Q: What does Boltzmann equation in r²SCAN+U, with O's mass set to 32 give for orthorhombic vanadium monoxide (Pmmn) (temperature: 300, mass of: O, mass: 32.0) (remark: without scattering by spins)?
A: The κ_lat,b(300 K) from r²SCAN+U BTE calculations with the mass of one atomic species changed is 62.87 W m-1 K-1 and the c-axis lattice thermal conductivity at 300 K from the Boltzmann transport equation in r2SCAN+U with the atomic mass of one element modified is 57.31 W m-1 K-1.

Q: What does Boltzmann equation in r²SCAN+U, with Zn's mass set to 58.7 give for tetragonal ZnNiO2 (P4/mmm) (temperature: 300, grain: 20, mass of: Zn, mass: 58.7) (remark: without scattering by spins)?
A: The κ_lat,b(300 K) from r²SCAN+U BTE calculations with the mass of one atomic species changed is 21.38 W m-1 K-1, the c-axis lattice thermal conductivity at 300 K from the Boltzmann transport equation in r2SCAN+U with the atomic mass of one element modified is 19.54 W m-1 K-1 and the mean LTC at 300 K and 20 nm grain size from BTE calculations in r2SCAN with a Hubbard U correction after changing one element's atomic mass is 6.36 W m-1 K-1.

Q: What does Boltzmann equation in r²SCAN+U, with Pt's mass set to 55 give for monoclinic KFePtO4 (P21/m) (temperature: 300, mass of: Pt, mass: 55.0) (remark: without scattering by spins)?
A: The κ_lat,b(300 K) from r²SCAN+U BTE calculations with the mass of one atomic species changed is 11.71 W m-1 K-1 and the c-axis lattice thermal conductivity at 300 K from the Boltzmann transport equation in r2SCAN+U with the atomic mass of one element modified is 3.12 W m-1 K-1.

Task: estimate the Boltzmann equation in r²SCAN+U, with Mg's mass set to 58.7 result for rhombohedral MgNiPt2O6 (R3) (temperature: 300, mass of: Mg, mass: 58.7) (remark: without scattering by spins).
Answer: κ_lat,b(300 K) from r²SCAN+U BTE calculations with the mass of one atomic species changed 23.19 W m-1 K-1 and c-axis lattice thermal conductivity at 300 K from the Boltzmann transport equation in r2SCAN+U with the atomic mass of one element modified 13.74 W m-1 K-1

Task: estimate the Boltzmann equation in r²SCAN+U, with Hf's mass set to 50.9 result for HfV3O8 (Pc) (temperature: 300, mass of: Hf, mass: 50.9) (remark: without scattering by spins).
Answer: κ_lat,b(300 K) from r²SCAN+U BTE calculations with the mass of one atomic species changed 3.05 W m-1 K-1 and c-axis lattice thermal conductivity at 300 K from the Boltzmann transport equation in r2SCAN+U with the atomic mass of one element modified 3.39 W m-1 K-1

Task: estimate the Boltzmann equation in r²SCAN+U, with Hg's mass set to 23 result for rhombohedral HgNiO2 (R-3m) (temperature: 300, mass of: Hg, mass: 23.0) (remark: without scattering by spins).
Answer: κ_lat,b(300 K) from r²SCAN+U BTE calculations with the mass of one atomic species changed 21.98 W m-1 K-1 and c-axis lattice thermal conductivity at 300 K from the Boltzmann transport equation in r2SCAN+U with the atomic mass of one element modified 28.31 W m-1 K-1

Task: estimate the Boltzmann equation in r²SCAN+U, with Ta's mass set to 69.7 result for tetragonal TaMoO4 (I41md) (temperature: 300, mass of: Ta, mass: 69.7) (remark: without scattering by spins).
Answer: κ_lat,b(300 K) from r²SCAN+U BTE calculations with the mass of one atomic species changed 17.64 W m-1 K-1 and c-axis lattice thermal conductivity at 300 K from the Boltzmann transport equation in r2SCAN+U with the atomic mass of one element modified 22.98 W m-1 K-1

Q: What does Boltzmann equation in r²SCAN+U+rVV10, with Al's mass set to 184 give for rhombohedral AlMoF6 (R-3) (temperature: 300, mass of: Al, mass: 184.0) (remark: without scattering by spins)?
A: The κ_lat,b(300 K) from r²SCAN+U BTE calculations with the mass of one atomic species changed is 13.57 W m-1 K-1 and the c-axis lattice thermal conductivity at 300 K from the Boltzmann transport equation in r2SCAN+U with the atomic mass of one element modified is 18.60 W m-1 K-1.